First-principles data

* cobalt silicide (Co3Si) (P6_3/mmc), spin-unpolarized: DFT-r2SCAN formation energy -0.07 eV atom⁻¹